[r2SCAN] Pb5Sn3S8 (Pmm2): lattice constant a = 4.168 Å, lattice constant b = 11.87 Å, lattice constant c = 8.444 Å, density = 6.555 g/cm³, mean distance to the nearest neighbour = 2.857 Å, mean distance from Pb to its 6 nearest neighbours = 2.988 Å
[r2SCAN] AgInGeS4 (I-4), Sn substituting for In, 1 in 5: lattice constant a = 5.932 Å, lattice constant c = 9.991 Å, mean distance from the doped site to its 4 nearest neighbours = 2.606 Å, change in volume per atom = 1.132 %
[PBEsol] MoCoSi (F-43m), Pt substituting for Co, 1 in 8: lattice constant a = 5.537 Å, mean distance from the doped site to its 8 nearest neighbours = 2.532 Å, change in volume per atom = 2.540 %
[r2SCAN+D3(BJ)] S₂Se₂TaW (R3m, no. 160), Br dopant on a Se site (Br_Se) (next to 3 W), 1 in 8: lattice constant a = 3.315 Å, lattice constant c = 37.06 Å, mean distance from the doped site to its 3 nearest neighbours = 2.605 Å, change in volume per atom = -1.365 %
[PBEsol] AgO₃Se, sheet: lattice constant a = 3.473 Å, lattice constant b = 5.410 Å, height between the outermost atoms = 4.893 Å
[r2SCAN] Cd3S2Se (Immm): lattice constant a = 3.908 Å, lattice constant b = 5.538 Å, lattice constant c = 11.74 Å
[r2SCAN] antiperovskite Ca₃OSn (Pm-3m, no. 221), Na dopant on a Ca site (Na_Ca), 8.33% Na: lattice constant a = 4.808 Å, mean distance from the doped site to its 2 nearest neighbours = 2.471 Å, change in volume per atom = -0.592 %
[r2SCAN] CN₄Ta₅ (P-6m2, no. 187), P dopant on a N site (P_N) (site 2 of 2), 1 in 16: lattice constant a = 2.981 Å, lattice constant c = 14.50 Å, mean distance from the doped site to its 6 nearest neighbours = 2.344 Å, change in volume per atom = 2.416 %